Simulation summary

The reaction O-H* + Sb(NMe2)3 → O-Sb(NMe2)2* + HNMe2 (first ligand exchange) on hydroxylated (101) surface of α-cristobalite SiO2, 4.9 OH nm⁻², all single silanols (cell cross-section 1.63 nm² parallel to the surface) was studied in RPBE//r2SCAN+rVV10 (remark: not checked against measurements), where its E_ads before reaction (negative = bound) equals 0.13 eV, its ΔE_rxn from the separated reactants to the separated products equals -0.56 eV, its pre-desorption reaction energy, from separated reactants to adsorbed products equals 0.16 eV and its E_des (product) equals -0.72 eV.